First-principles data

When the P_Si substitutional defect at the (114) symmetric [1-10]-tilt grain boundary in C11b WSi2 (solute swapped for a Si atom 0.2 Å from the plane of the boundary, one per 0.82 nm² of boundary area) is calculated with DFT-r2SCAN (remark: not checked against measurements), the energy of the segregated solute minus that of the solute on a substitutional site in bulk WSi2 is -0.43 eV.